| crystal | space group | case | functional | remark | isotropic ⁶⁹Ga hyperfine coupling a [MHz] | axial ⁶⁹Ga hyperfine coupling b (A∥ = a + 2b) [MHz] |
|---|---|---|---|---|---|---|
| wurtzite GaN | P63mc | Cr on Ga's site, charge +1, spin 1, about C3v symmetry, nucleus: Ga with 4 N at 1.94 to 1.96 Å, 6.07 Å from the atom with the most spin, mean of 6 alike | DD-PBE0 on HSE06 geometries | the isotropic part lacks core polarization | 0.83 | 0.08 |